Computed values

According to r2SCAN+rVV10, non-polar orthorhombic (Pbcn) Hf0.5Zr0.5O2 with Se on 1.56% of the anion sites (zero stress, one Hf16Zr16O63Se special quasirandom structure (SQS)) has a mean Hf charge state from Bader partitioning, positive for electron loss of 2.73 e, a mean Zr charge state from Bader partitioning, positive for electron loss of 2.69 e, a mean O charge state from Bader partitioning, positive for electron loss of -1.36 e and a mean Se charge state from Bader partitioning, positive for electron loss of -1.07 e.